DFT results

Te₂SeO₇ (Pmn2₁), scheme: MBD, parts: layers by HSE06+MBD (on r2SCAN+D4's structures) -> interlayer binding energy at the HSE06+MBD level 34.8 meV/Å²
SiSe₂ (P2₁/c), scheme: MBD, parts: layers by HSE06+MBD (on r2SCAN+rVV10's structures) -> interlayer binding energy at the HSE06+MBD level 11.9 meV/Å²